Na₅Ca₂Al(PO₄)₄ (space group Cc) | r2SCAN meta-GGA | shear modulus: 32.5 GPa | Young's modulus: 82.3 GPa | Poisson ratio: 0.27 | density: 2.85 g/cm³ | hydrostatic bulk modulus: 57.8 GPa | universal anisotropy index: 0.42
NiMnTe₃ (space group R3̄) | r2SCAN meta-GGA | shear modulus: 20.5 GPa | Young's modulus: 54.2 GPa | Poisson ratio: 0.32 | density: 6.92 g/cm³ | hydrostatic bulk modulus: 49.6 GPa | universal anisotropy index: 0.72
SrNi3In2 (space group P6/mmm) | r2SCAN meta-GGA | shear modulus: 49.5 GPa | Young's modulus: 126 GPa | Poisson ratio: 0.27 | density: 7.40 g/cm³ | hydrostatic bulk modulus: 89.3 GPa | universal anisotropy index: 0.13
CrVTe₄ (space group C2/m) | r2SCAN+rVV10 | shear modulus: 18.4 GPa | Young's modulus: 47.6 GPa | Poisson ratio: 0.30 | density: 6.55 g/cm³ | hydrostatic bulk modulus: 37.4 GPa | universal anisotropy index: 1.1
Y2FeNi3Ge4 (space group P-4m2) | r2SCAN meta-GGA | shear modulus: 53.8 GPa | Young's modulus: 141 GPa | Poisson ratio: 0.31 | density: 7.27 g/cm³ | hydrostatic bulk modulus: 126 GPa | universal anisotropy index: 0.30
PtO(PO₄) (space group C2/c) | r2SCAN meta-GGA | shear modulus: 62.3 GPa | Young's modulus: 155 GPa | Poisson ratio: 0.24 | density: 6.34 g/cm³ | hydrostatic bulk modulus: 82.7 GPa | universal anisotropy index: 2.8
Rb₄Tc₆S₁₃ (space group C2/c) | r2SCAN meta-GGA | shear modulus: 12.0 GPa | Young's modulus: 31.6 GPa | Poisson ratio: 0.32 | density: 3.92 g/cm³ | hydrostatic bulk modulus: 28.0 GPa | universal anisotropy index: 2.5
Pd2PtAgB (space group P4/mmm) | r2SCAN meta-GGA | shear modulus: 54.6 GPa | Young's modulus: 148 GPa | Poisson ratio: 0.36 | density: 12.1 g/cm³ | hydrostatic bulk modulus: 173 GPa | universal anisotropy index: 1.7
BaEr₂ZnO₅ (space group Pnma) | r2SCAN meta-GGA | shear modulus: 73.1 GPa | Young's modulus: 188 GPa | Poisson ratio: 0.29 | density: 8.46 g/cm³ | hydrostatic bulk modulus: 145 GPa | universal anisotropy index: 0.63
Sc₁₀Ga₃Bi₃ (space group P6̄2m) | r2SCAN meta-GGA | shear modulus: 52.5 GPa | Young's modulus: 128 GPa | Poisson ratio: 0.22 | density: 5.90 g/cm³ | hydrostatic bulk modulus: 74.1 GPa | universal anisotropy index: 0.07
Sr₃MgAu₃ (space group C2/m) | r2SCAN meta-GGA | shear modulus: 17.1 GPa | Young's modulus: 45.0 GPa | Poisson ratio: 0.31 | density: 7.31 g/cm³ | hydrostatic bulk modulus: 39.2 GPa | universal anisotropy index: 0.69
RbBa2P5O15 (space group Pc) | r2SCAN meta-GGA | shear modulus: 21.0 GPa | Young's modulus: 54.1 GPa | Poisson ratio: 0.29 | density: 3.60 g/cm³ | hydrostatic bulk modulus: 41.9 GPa | universal anisotropy index: 0.30
HfMoC₂ (space group R3m) | r2SCAN meta-GGA | shear modulus: 200 GPa | Young's modulus: 490 GPa | Poisson ratio: 0.22 | density: 10.9 g/cm³ | hydrostatic bulk modulus: 293 GPa | universal anisotropy index: 0.10
BaSrZn2F8 (space group I-4) | r2SCAN meta-GGA | shear modulus: 17.4 GPa | Young's modulus: 47.8 GPa | Poisson ratio: 0.37 | density: 4.54 g/cm³ | hydrostatic bulk modulus: 61.1 GPa | universal anisotropy index: 1.2
ZrFeCoSi₂ (space group I4̄m2) | r2SCAN meta-GGA | shear modulus: 119 GPa | Young's modulus: 297 GPa | Poisson ratio: 0.25 | density: 6.49 g/cm³ | hydrostatic bulk modulus: 198 GPa | universal anisotropy index: 0.06
La₄Ga₃ (space group R3̄) | r2SCAN meta-GGA | shear modulus: 11.4 GPa | Young's modulus: 31.4 GPa | Poisson ratio: 0.38 | density: 6.49 g/cm³ | hydrostatic bulk modulus: 38.6 GPa | universal anisotropy index: 2.7